Calculated properties

compound & space group & theory & result \\
\hline
tetragonal Tb$_2$Ni$_2$Sn & P4/mbm & DFT-r2SCAN & imaginary part of the interband dielectric function at 3 eV 13; imaginary part of the interband dielectric function at 5 eV 6.8 \\
trigonal RbTlCr$_2$O$_8$ & P$\bar{3}$ & DFT-r2SCAN & electron effective mass 2.60 mₑ \\